Simulation summary

When NaLiTiTeO6 (R3) is calculated with DFT (PBEsol), the enthalpy of mixing ΔH_mix from the R3 end members Na2TiTeO6 and Li2TiTeO6 is 4.972 meV/atom.